First-principles data

orthorhombic Sn₂CGe (Pmn2₁) was studied in PBEsol, where its longest Ge–neighbour distance in the first coordination sphere equals 2.633 Å.
Within PBEsol, orthorhombic ordered Ba₀.₅Sr₀.₅ZrO₃ (Pmm2) (-1.5% uniaxial strain along [001]) is found to have a unit-cell edge length a of 4.165 Å, a lattice constant b of 8.325 Å, a unit-cell edge length c of 4.110 Å, a mass per unit volume of 5.865 g cm⁻³, a mean NN distance of 2.213 Å and a distance from oxygen to the closest atom in its first coordination shell of 2.033 Å.
trigonal titanium molybdenum carbide (TiMoC) (P31m) was studied in PET-MAD-S 1.6 (machine-learned potential) (remark: without LO-TO splitting), where its highest-frequency Γ mode without LO–TO splitting equals 608 cm-1.
orthorhombic intermetallic MnNi₂Cu (Cmmm) was studied in MACE-MPA-0 (machine-learned potential) (remark: not the ground state), where its lowest Γ-point phonon frequency excluding acoustic modes (imaginary reported as negative) equals 106.5 cm-1.